## aqueous reaction of water with the MoO3 model cluster MoO2(OH)-OMoO2OH that breaks the Mo–O bond, pure-water hydrolysis, 2 explicit water molecules added
ωB97M-V/C-PCM//B3LYP-D4 results
remark: this method missed its lab check; the change with temperature is unreliable; the metal has fewer neighbors than in many solids, so may react far more easily than its film; the metal may hold too few waters; ωB97M-V's barriers on metals are below measured ones; forms with a further bridge, which can be much lower, were left out
log10 of the Eyring rate constant per bond (s⁻¹) in pure water at 80 °C: 7.0
log10 of the Eyring rate constant per bond (s⁻¹) in pure water at 160 °C: 8.0

## Ge–N bond cleavage in GeF3-NH2 (a cluster model of an oxidized germanium nitride surface) by HCl in aqueous solution, extra explicit H2O: 3, etchant: 1 mol/L, preassociated, mechanism: associative
r²SCAN-D4/SMD//B3LYP-D4 results
remark: this method missed its lab check; the change with temperature is unreliable
log10(k_Eyring/s⁻¹) per bond at 80 °C with 1 mol/L pre-associated etchant: 0.7

## aqueous cleavage of the Si-Si bond of SiF3-SiH2CH3 (a cluster model of carbon-doped silicon) by HF, associative attack at 1 molar etchant, with 3 more water molecules included explicitly
PBE0-D3(BJ)/SMD//B3LYP-D4 results
remark: this method missed its lab check; the change with temperature is unreliable
decadic logarithm of the Eyring–Polanyi rate per bond in s⁻¹ at 80 °C with etchant at 1 mol dm⁻³: -6.7

## aqueous Si-Br bond hydrolysis in the halogen-etched Si model cluster Si(SiH3)3-Br, 1 further explicit water, in pure water, associative path
r²SCAN-D4/SMD//B3LYP-D4 results
remark: this method missed its lab check; the change with temperature is unreliable; rough, as its top isn't a saddle
log10 of the Eyring rate constant per bond (s⁻¹) in pure water at 80 °C: 2.2
log10 of the Eyring rate constant per bond (s⁻¹) in pure water at 160 °C: 2.9